Calculated properties

Crystal	Space group	System	Theory	Remark	Result
4H-CSi	-	Ni-on-Si substitution, 4H polytype, charge -2, spin 1, on the hexagonal site of Si, about C3v symmetry, nucleus: Ni with 4 C at 2.01 to 2.03 Å, part of the defect and with the most spin	HSE	not checked against measurements	⁶¹Ni quadrupole coupling constant -45.0 MHz; asymmetry parameter of the electric-field-gradient (EFG) tensor 0.00
beta-Ga2O3	C2/m	Ni on Ga's site, charge -1, spin 1, on the Ga site with 6 O at a mean 2.00 Å, about Cs symmetry, nucleus: Ni with 6 O at 2.01 to 2.14 Å, part of the defect and with the most spin	PBEsol on HSE06 geometries	not checked against measurements	⁶¹Ni quadrupole coupling constant -7.80 MHz
diamond cubic Si	Fd-3m	Ni on Si's site, charge +1, spin 1/2, about C3v symmetry, nucleus: Ni with 4 Si at 2.28 to 2.29 Å, part of the defect and with the most spin	r2SCAN on HSE06 geometries	not checked against measurements; sensitive to the k-mesh; rough, as it's sensitive to the k-mesh	⁶¹Ni quadrupole coupling constant -27.1 MHz
m-HfO2	-	Ni-on-Hf substitution, charge -1, spin 1/2, about C1 symmetry, nucleus: Ni with 6 O at 1.86 to 2.22 Å, part of the defect and with the most spin	r2SCAN on HSE06 geometries	not checked against measurements; the ground state is unsure	⁶¹Ni quadrupole coupling constant -33.2 MHz
bixbyite In2O3	-	Ni-on-In substitution, charge -1, spin 1, on the In site with 6 O at a mean 2.18 Å, about S6 symmetry, nucleus: Ni with 6 O at 2.15 Å, part of the defect and with the most spin	r2SCAN on HSE06 geometries	not checked against measurements	⁶¹Ni quadrupole coupling constant 0.10 MHz